DFT results

Within r2SCAN meta-GGA, Pb₂GeO₆ (30-32) (P321) is found to have an ionization potential of 6.93 eV.

Within r2SCAN meta-GGA, CaPt₃O₆ (021) (Cmmm) is found to have an ionization potential of 5.21 eV.

Within r2SCAN meta-GGA, the (102) surface of Rb3KLi2Fe2F12 (P4/nmm) is found to have an ionization potential of 5.57 eV.

Within r2SCAN meta-GGA, AgScSe₂ (10-14) (R-3m) is found to have an ionization potential of 5.29 eV.

MgGa₂SiN₄ (102) (I-42m) was studied in r2SCAN meta-GGA, where its ionization potential equals 5.28 eV.

CsAl₂I₆F (100) (Pa-3) was studied in r2SCAN meta-GGA, where its ionization potential equals 6.86 eV.

Gd₂Ni₂O₇ (110) (Fd-3m) was studied in r2SCAN meta-GGA, where its ionization potential equals 4.26 eV.

The (011) surface of Ga3OCl5 (P21/c) was studied in r2SCAN+rVV10, where its ionization potential equals 7.18 eV.

The (001) surface of TlTaS3 (Pnma) was studied in r2SCAN+rVV10, where its ionization potential equals 5.66 eV.

LiCaCuSiS₄ (010) (P2₁/c) was studied in r2SCAN meta-GGA, where its ionization potential equals 5.35 eV.

Within DFT (PBEsol), the (110) surface of Cs5V2Se6 (C2/m) is found to have an ionization potential of 2.17 eV.

LaV₃O₉ (001) (P2₁/m) was studied in r2SCAN meta-GGA, where its ionization potential equals 7.79 eV.